{"compound": "Al(N(CH3)2)3 adsorbed on Al-terminated RuAl(100) precovered with 1.9 Me-amd per nm²", "system": "1.61 nm² cell, Me-amd: N,N'-dimethylacetamidinate", "method": "rev-vdW-DF2", "net Bader charge on the adsorbate [e]": -0.53, "work function change on adsorption [eV]": 0.08, "highest harmonic wavenumber of the adsorbate [cm-1]": 3074}
{"compound": "NiCp2 adsorbed on Ir(111), with a quarter layer of O in fcc hollows (2×2)", "system": "molecular adsorption, coverage 0.98 nm⁻²", "method": "r2SCAN+rVV10", "remark": "partly dissociated, with a bond stretched by over 18%", "net Bader charge on the adsorbate [e]": 0.31, "magnitude of the adsorbate's Hirshfeld spin moment [μB]": 0.88}
{"compound": "CHOH adsorbed on Rh(111) precovered with 1.9 (Cp) per nm²", "system": "1.57 nm² cell", "method": "rev-vdW-DF2", "net Bader charge on the adsorbate [e]": -0.17, "work function change on adsorption [eV]": 0.08, "highest harmonic wavenumber of the adsorbate [cm-1]": 3245}
{"compound": "AlH3(N(CH3)3) adsorbed on Ru(0001) precovered with 3.1 Me-amd per nm²", "system": "1.59 nm² cell, Me-amd: N,N'-dimethylacetamidinate", "method": "rev-vdW-DF2", "net Bader charge on the adsorbate [e]": 0.66, "work function change on adsorption [eV]": -0.60, "highest harmonic wavenumber of the adsorbate [cm-1]": 3105}